We ran r²SCAN+U on Na2FeCO7S in P2_1/m and found that its nearest-neighbour C–O distance is 1.25 Å, its nearest-neighbour S–O distance is 1.47 Å, its nearest-neighbour Fe–O distance is 2.02 Å and its nearest-neighbour Na–O distance is 2.24 Å.

We ran r²SCAN on Ca2GeO4 (calcium orthogermanate) in Fddd and found that its effective electron mass in the b direction is 0.41 m₀, its conduction-band effective mass along a is 0.44 m₀ and its effective electron mass in the c direction is 0.49 m₀.

We ran HSE on AuYSe2 in Ima2 and found that its theoretical Eg is 1.5 eV.

When Ga6Ni10B in P-31m is calculated with r²SCAN, the principal EFG component Vzz at the Ga site is -6.10 ×10²¹ V/m², the quadrupole asymmetry parameter for gallium is 0.93, the magnitude of the Ga quadrupole coupling constant is 25.2 MHz, the highest nuclear quadrupole resonance frequency of gallium is 14.3 MHz, the principal EFG component Vzz at the B site is -0.54 ×10²¹ V/m² and the quadrupole asymmetry parameter for boron is 0.00.

We ran r²SCAN+rVV10 shifted to the HSE06 gap on C16H23NO8 in P1 and found that its RI at 589 nm (vibration direction 56° from b) is 1.56, its RI at 589 nm (vibration direction 34° from b) is 1.63 and its refractive index for 589 nm light polarised at an angle of 47° to the a-axis is 1.73.

We ran r²SCAN on CaHg(SO4)2 in P-3m1 and found that its theoretical lowest direct energy gap with spin–orbit effects is 3.07 eV.

When V2NbS in Cmcm is calculated with r²SCAN, the nearest-neighbour V–S distance is 2.32 Å and the nearest-neighbour Nb–S distance is 2.58 Å.

When In2AgBa in Cmcm is calculated with r²SCAN, the C44 is 10.8 GPa, the C55 is 31.1 GPa and the C66 is 9.8 GPa.

When MoCsF7 in Pa-3 is calculated with r²SCAN, the bulk modulus K is 16 GPa.

When KLi2CuF8 in P-1 is calculated with r²SCAN shifted to the HSE06 gap, the refractive index for 589 nm light polarised at an angle of 37° to the a-axis is 1.88, the n (λ = 589 nm, E at 36° to c) is 2.01 and the RI at 589 nm (vibration direction 36° from b) is 2.12.

When In19Mg in P4/mmm is calculated with r²SCAN, the theoretical Eg is 0.0 eV.

We ran r²SCAN on Lu6Co30P19 in P-6 and found that its magnetization M is 0.2 Bohr magnetons per atom.

When Al2Ho in Fd-3m is calculated with r²SCAN, the shear modulus is 68.9 GPa, the Young's modulus of elasticity is 164 GPa, the Poisson coefficient is 0.19, the ρ_calc is 6.12 g/cm³, the incompressibility K is 88.5 GPa and the universal elastic anisotropy (AU) is 0.06. Experimentally, Al2Ho (Fd-3m) has a density of 6.095 g/cm³ (X-ray density).

When NiCoSb in P4/nmm is calculated with r²SCAN, the Fermi-level DOS including spin-orbit effects is 1.00 per eV per atom.

We ran r²SCAN on TaZr3Mg2N6 in C2/m and found that its ρλ along the worst axis is 15.6 ×10⁻¹⁶ Ω m².

When Nb2Sr4O9 in C2/c is calculated with r²SCAN, the atomic volume is 14 A^3/atom.

We ran r²SCAN on Ba2PdPt3Ge4 in P-4m2 and found that its theoretical Eg is 0.0 eV.

We ran r²SCAN+rVV10 shifted to the HSE06 gap on NaH6TeO6F in R3 and found that its long-wavelength refractive index is 1.59, its optical dielectric constant is 2.53, its RI at 589 nm is 1.60, its long-wavelength Δn is 0.008, its birefringence at a wavelength of 589 nm is 0.009 and its Abbe number is 63.

We ran r²SCAN+rVV10 on SrN2H6Cl2 in C2/m and found that its atomic volume is 15 A^3/atom.

When Al3PdMg3Ge2 in P-62m is calculated with r²SCAN, the theoretical Eg is 0.0 eV.

We ran r²SCAN+rVV10 on Nb3SrSe6 in P6_3/mcm and found that its principal EFG component Vzz at the Sr site is -6.27 ×10²¹ V/m², its quadrupole asymmetry parameter for strontium is 0.00, its magnitude of the Sr quadrupole coupling constant is 46.2 MHz, its highest nuclear quadrupole resonance frequency of strontium is 7.71 MHz, its principal EFG component Vzz at the Se site is -4.68 ×10²¹ V/m² and its quadrupole asymmetry parameter for selenium is 0.26.

We ran r²SCAN on MgTiSiO5 in Cc and found that its magnitude of the Ti quadrupole coupling constant is 35.1 MHz, its highest nuclear quadrupole resonance frequency of titanium is 7.01 MHz, its principal EFG component Vzz at the Si site is -1.19 ×10²¹ V/m² and its quadrupole asymmetry parameter for silicon is 0.83.

We ran r²SCAN on Nb3NpCs2O12 in R-3m and found that its number of electrons in occupied 4d states per Nb atom is 2.5, its band center ε_4d − E_VBM of occupied Nb states is -3.45 eV, its number of electrons in occupied 2p states per O atom is 4.7 and its band center ε_2p − E_VBM of occupied O states is -2.18 eV.

We ran r²SCAN on ScCuBaTe2S in Cmcm and found that its bandgap (r2SCAN, SOC not included) is 0.54 eV.